Calculated properties

formula  symmetry  theory  quadrupole coupling size (Ge) [MHz]  highest NQR line (Ge) [MHz]
strontium iridium germanide SrIr$_2$Ge$_2$  I4/mmm, No. 139  r²SCAN  25.9  4.31